Simulation summary

ZrWMo (Imma), (011) surface, ending in Zr over W and, on the other side, ending in WMo2 over Zr by DFT (r2SCAN) => average surface energy of the two slab faces 3.04 J m⁻², average tensile surface stress (τ11 + τ22)/2 2.3 N/m
In₂La (Imma), neutral Va_{La} defect, La-rich limit by DFT (r2SCAN) => E_f (unrelaxed) 2.77 eV, net moment change -1.1 μ_B
zinc blende Si₀.₅Ge₀.₅ (F4̄3m), nearest-neighbor Fᵢ–P_{Ge} pair, alloy with ordered site occupancy by hybrid DFT (HSE06) (remark: P_Ge–F_i(+2) can rearrange into a lower defect; at or just beyond a band edge in HSE06) => E(2+/0) - E_VBM 0.00 eV, E_CBM - E(2+/0) 1.09 eV
Ba₂Sn₀.₅Zr₀.₅O₄ (I4/mmm), disordered solid solution by hybrid DFT (HSE06) => theoretical Eg^SOC 4.99 eV, theoretical Eg (direct) 5.23 eV, theoretical band gap bowing parameter -0.79 eV
Sc2S3 (P-1), Zr on Sc's site, site 2i at 0.33 0.84 0.48, in the growth that favours it most by r2SCAN with HSE06 band edges (remark: further charges may be stable) => defect formation energy E^f for a mid-gap Fermi level -0.52 eV
zinc-blende InP (F-43m), P on In's site next to Sn on In's site by DFT (r2SCAN) => energy of the lowest-lying structure found with net charge +3 and pair distance 5.91 Å, referenced to the closest pair -0.19 eV
thortveitite-type magnesium diphosphate, (111̄)-oriented surface, a half-occupied layer of O termination above a half-occupied layer of O and P by DFT (r2SCAN) => energy of occupied surface states above the valence band maximum 1.30 eV, lowest empty surface level below the bottom of the conduction band 0.25 eV, mean tensile surface stress (τ11 + τ22)/2 2.0 N/m
monoclinic zirconium oxide, S_{O} defect, site multiplicity 4, Wyckoff letter e, coordinates 0.43 0.17 0.66 by hybrid DFT (HSE06) (remark: further charges may be stable) => E(4+/2+) - E_VBM 1.60 eV, E_CBM - E(4+/2+) 3.61 eV, E(2+/0) - E_VBM 2.07 eV, E_CBM - E(2+/0) 3.14 eV
ZnAg₂Ca₃ (P4/mmm), (001)-oriented surface, Ca termination above Zn by DFT (r2SCAN) => E_vac − EF 3.05 eV
2H-molybdenum(IV) sulfide (P6₃/mmc), Na_{Mo} defect by hybrid DFT (HSE06) => ZPL (h⁺ capture at q = -2) 0.97 eV, dFC (hole capture, initial charge state -2) 0.04 eV, luminescence band maximum for radiative capture of a hole by the defect with charge -2 0.94 eV, 300 K emission peak width (FWHM) for capture of a VBM hole by the -2 charge state 0.10 eV
Y₂O₂(CN₂) (yttrium dioxymonocyanamide) (P6₃/mmc), (101̄1)-oriented surface, O termination above N, from the bulk band edges by hybrid DFT (HSE06) => ionization energy 7.19 eV
FeSc₆Te₂ (P6̄2m), (112̄0)-oriented surface, 2 Sc termination above FeTe₂ by DFT (r2SCAN) => E_vac − EF 3.03 eV
ordered Hf₀.₅Zr₀.₅O₂ (Pc), nearest-neighbor Y_{Hf}–Y_{Hf} pair, alloy with ordered site occupancy by DFT (r2SCAN) => metastable E(0/-) - E_VBM 0.06 eV, metastable E(-/2-) - E_VBM 0.17 eV
AlAuSe₂ (Ibam), As_{Se} defect by hybrid DFT (HSE06) => E(0/-) - E_VBM 0.07 eV, E_CBM - E(0/-) 1.97 eV
Ba3V2O8 (R-3m), Cl on O's site, site 6c at 0 0 0.33 by r2SCAN with HSE06 band edges (remark: further charges may be stable) => ZPL (h⁺ capture at q = 0) 3.58 eV, dFC (hole capture, initial charge state 0) 1.05 eV, mean phonon energy Eph for capture of a hole by the 0 charge state 75 meV, Huang–Rhys factor (lower bound) for hole capture in the 0 charge state 14.0, ΔEb (classical, nonradiative hole capture, q = 0) 1.52 eV, luminescence band maximum for radiative capture of a hole by the defect with charge 0 2.53 eV
BN (F-43m), Be on B's site next to C on B's site by hybrid DFT (HSE06) (remark: shallow levels aren't counted) => maximum stable charge 0 e, lowest stable charge state -2 e
BiMgSr₂Sb (Cmc2₁), O_{Sb} defect, in the growth environment that most promotes this defect by r2SCAN+rVV10 with HSE06 band edges => energy of formation for net charge +1 with the electron chemical potential at the VBM 2.15 eV, energy of formation for net charge 0 with the electron chemical potential at the VBM 2.83 eV, energy of formation for net charge -1 with the electron chemical potential at the VBM 3.94 eV
Ti₃Hf₂N₄ (P3̄m1), (0001)-oriented surface, Ti termination above N and Hf by DFT (r2SCAN) => shift of the outer Ti atoms toward the vacuum, relative to the slab midplane -0.07 Å
CuCaSb (P6₃/mmc), Va_{Cu} defect, in the growth environment that most promotes this defect by r2SCAN with HSE06 band edges (remark: Its formation energy is below zero at every Fermi level, so either the crystal takes up this defect in bulk, or a competing phase that would limit it isn't listed) => defect formation energy E^f for a mid-gap Fermi level -0.47 eV
Ge (germanium), migration of the Ag interstitial, 1+ charge state by RPA+ on r2SCAN's orbitals => three-dimensional diffusion barrier 0.28 eV
Cs2MgCl4 (Pnma), (100) surface, ending in Cs over half a plane of Cl and Cs, from the bulk band edges by r2SCAN+rVV10 => ionization energy 6.27 eV
SrCrO4 (P21/c), (001) surface, ending in O over 2 O, from the bulk band edges by DFT (r2SCAN) => ionization energy 7.83 eV
CdBeS2 (I-42d), Cd vacancy by r2SCAN with HSE06 band edges (remark: further charges may be stable) => E(4+/2+) - E_VBM 0.09 eV, E_CBM - E(4+/2+) 3.43 eV, E(2+/0) - E_VBM 0.69 eV, E_CBM - E(2+/0) 2.84 eV, E(-/2-) - E_VBM 1.41 eV, E_CBM - E(-/2-) 2.11 eV
MgS (magnesium sulphide) (R3m), F_{S} defect, crystallographic site 3a located at 0, 0, 0.53 by r2SCAN with HSE06 band edges => 300 K emission peak width (FWHM) for capture of a VBM hole by the 0 charge state 0.61 eV
Ba3Sb2O (Pbam), (010) surface, ending in Ba over O, from the bulk band edges by r2SCAN+rVV10 => electron affinity 1.19 eV
Ba2CoGe2O7 (P-421m), (100) surface, ending in half a plane of CoO over O, from the bulk band edges by r2SCAN+U => electron affinity 2.32 eV
Cu₄Hf₃Si₂ (P6̄2m), dilute As impurity by DFT (r2SCAN) (remark: it replaces Si; with a chemical potential of -1.57 eV for the replaced atom) => heat of solution ΔH_sol from the pure element -1.71 eV
c-indium sesquioxide, Mg_{In} defect, defect on 24d at 0.28, 0, 0.25, under the growth conditions where it forms most easily by r2SCAN with HSE06 band edges => energy of formation for net charge -1 with the electron chemical potential at the VBM 2.91 eV
1H-CaAlSi (P-6m2), (10-10) surface, ending in half a plane of Ca over Si by DFT (r2SCAN) => E_vac − EF 2.98 eV
beta-tin tetraborate, C_{O} defect, 4b (0.22, 0.87, 0.27) by hybrid DFT (HSE06) (remark: further charges may be stable) => E(0/-) - E_VBM 1.00 eV, E_CBM - E(0/-) 3.79 eV, E(-/2-) - E_VBM 2.21 eV, E_CBM - E(-/2-) 2.58 eV
C₁₄H₁₀CdN₆S₂ (P1̄) by r2SCAN+rVV10 => E_exf 14.5 meV Å⁻², exfoliation energy per atom 24 meV/atom, IE (monolayer) 5.68 eV, χ (monolayer) 3.50 eV
AgCsF₃ (I4/mcm), (100)-oriented surface, F termination above CsAgF, from the bulk band edges by DFT (r2SCAN) => electron affinity 6.31 eV